Simulation summary

When a surface Y atom (bonded to 5 O, and to Cl of the adsorbate; 1.3 Å below the adsorbate-free surface's top heavy atom; one of 2 alike) beside intact adsorbed MoO2Cl2 on clean Y₂O₃(111) (bixbyite, space group Ia-3) (surface coverage 0.52 nm⁻²) is calculated with HSE06 ΔSCF on r2SCAN+rVV10 geometries (remark: its lab check passed, but had no case like this; partly dissociated, with a bond stretched by over 18%; at best metastable, as a reacted form is lower; less sure for a transition metal in a compound), the EB(Y 3d5/2) − EB(substrate Y 3d5/2) is 0.30 eV.